Computed values

Calculations on an interstitial N2 molecule in 2:1:2 amorphous In-Ga-Zn oxide (ratio In:Ga:Zn) with HSE06 (relaxed in HSE06) (remark: a learned potential made the glass; not checked against measurements; a lower hop is often missed; one hop doesn't show how mobile it is) yield a scatter (one standard deviation) among sites beside voids of the barrier for the easiest single jump of N2 to another position in charge state 0 of 0.68 eV.
Calculations on the interstitial H2 molecule in InGaZnO4 (amorphous) with HSE06 (relaxed in HSE06) (remark: a learned potential made the glass; not checked against measurements) yield a scatter (one standard deviation) among sites beside voids of the barrier for the easiest single jump of H2 to another position in charge state 0 of 0.33 eV.
Calculations on the molecular N2 interstitial defect in amorphous InZnO (In/Zn = 1/2) with HSE06 (remark: a learned potential made the glass; not checked against measurements; a lower hop is often missed; one hop doesn't show how mobile it is) yield a scatter (one standard deviation) among sites beside voids of the barrier for the easiest single jump of N2 to another position in charge state 0 of 0.74 eV.
Calculations on an interstitial N2 molecule in amorphous In-Ga oxide (In:Ga = 2:1) with HSE06 (remark: a learned potential made the glass; not checked against measurements; a lower hop is often missed; one hop doesn't show how mobile it is) yield a scatter (one standard deviation) among sites beside voids of the barrier for the easiest single jump of N2 to another position in charge state 0 of 0.63 eV.